Computed values

When rhombohedral boron subnitride B₁₃N₂ is calculated with r2SCAN, the avg. Bader charge (B) is 0.36 e and the avg. Bader charge (N) is -2.37 e.